DFT-PBEsol run on zinc-blende AlP (F-43m), Zr on Al's site, charge +1 (remark: from a small supercell, whose images affect the defect strongly) finished: Zr-P bond length (4 nearest P atoms) = 2.50 Å, stretching force constant between zirconium and each of its 4 nearest phosphorus atoms = 8.8 eV/Å²